Ca2ZnNi2 [Immm] ((100)-plane biaxial strain: +0.8%) was studied in HSEsol (remark: without LO-TO splitting), where its top optical phonon equals 215 cm-1.

PtFe2Ni [R-3m] was studied in PBEsol+DMFT, where its largest lasting moment of a d shell in the paramagnet equals 2.481 μB and its largest instantaneous moment of a d shell equals 2.732 μB.